free-standing (111) slab of polar orthorhombic (Pca21) Hf0.5Zr0.5O2 with 8 cation layers, polar axis c, Hf and Zr in alternate planes, with 1 × (OH⁻ added on the positive face and H⁺ added on the negative face) per 45 Å² cell; LDA on r2SCAN+rVV10 geometries (remark: not checked against measurements); γ_surf (mean of both faces, relative to the crystal and free H2O at 0 K) 1.14 J/m2; ΔE vs. bulk m-phase (P21/c) and free H2O at 0 K 244.2 meV per cation; E_rel of the parent crystal (reference: bulk monoclinic P21/c) 43.3 meV per cation; formation energy per pair of surface charges from the clean film and H2O (negative when energetically favoured) -3.112 eV
a free-standing (101) film of 8 cation layers cut from monoclinic (P21/c) ZrO2, bare; HSE06 on r2SCAN+rVV10 geometries (remark: not checked against measurements); γ_surf (mean of both faces) 1.57 J/m2; energy difference E − Em (m: bulk monoclinic P21/c phase) 510.0 meV per cation; absolute difference in E_vac between the top and bottom surfaces 0.01 eV
free-standing HfO2 slab (parent phase: monoclinic P21/c, orientation: (111), cation layers: 6), bare; LDA on r2SCAN+rVV10 geometries (remark: not checked against measurements); γ_surf (mean of both faces) 1.65 J/m2; energy difference E − Em (m: bulk monoclinic P21/c phase) 415.9 meV per cation; absolute difference in E_vac between the top and bottom surfaces 0.00 eV